First-principles data

1. Ru(0001)-(1×1)-H with H in fcc sites, reaction MoO2Cl2 → MoO2Cl* + Cl*, lateral cell area: 1.01 nm²: rev-vdW-DF2//r²SCAN+rVV10 (remark: not checked against measurements) reaction energy (from the separated reactants to the adsorbed products, with the surface annealed) -0.13 eV
2. bare Mo(110) slab, reaction PhSH → S* + C6H5* + H* (in which further bonds part too; PhSH = benzenethiol), lateral cell area: 1.12 nm²: r²SCAN+rVV10 (remark: not checked against measurements; other bonds change too) reaction energy (from the separated reactants to the adsorbed products) -6.56 eV